Calculated properties

At the PBE level, the (001) facet of PdSi (No. 129) (15.1 Å film) (remark: doubtful) shows a density of electronic states g(E) within roughly 0.2 eV on either side of the Fermi level of 0.219 states/eV per atom. According to optB88-vdW, the (10-10) surface of delta′-NbN (P63/mmc) (10.3 Å film) has a density of electronic states g(E) within roughly 0.2 eV on either side of the Fermi level of 0.493 states/eV per atom. At the PBE level, Co4Ir (No. 12) shows an a-axis lattice constant of 8.478 Å, a b of 2.590 Å, a unit-cell edge length c of 6.243 Å, a ρ_calc of 12.03 g/cm3, a mean NN distance of 2.490 Å and a β angle of the conventional unit cell of 120.5 °. At the PBE+D3(BJ) level, a 2D sheet of MoReSe4 (No. 8) (3 layers) shows a mean NN distance of 2.511 Å, a vertical height h between the lowest and highest atoms of 16.38 Å and a mean interlayer spacing ⟨d⟩ of 6.402 Å.